According to r2SCAN meta-GGA, Zr4Pb3C2 (space group P63/mmc, #194) has a density of 8.91 g/cm³, an energy above competing phases of 70 meV/atom, a cohesive energy of 5.80 eV/atom and a states at Fermi level of 0.51 per eV per atom.
At the r2SCAN meta-GGA level, Zr3Ag2Al (space group P4/mmm, #123) shows a formation energy of -0.2 eV per atom.
At the r2SCAN+rVV10 level, Mg3ZnTeSe3 (space group P3m1) shows a bulk modulus of 51 GPa.
At the r2SCAN meta-GGA level, the Ba3Si6O9N4 (20-21) surface (space group P3, #143) shows a surface energy of 1.4 J/m².